Crystal & Symmetry & Theory & Remark & Formation energy [eV atom⁻¹] \\
\hline
InAlBAs3 & Pmn2_1 & optB88-vdW & doubtful: it includes the strain energy of another functional's geometry & -0.10 \\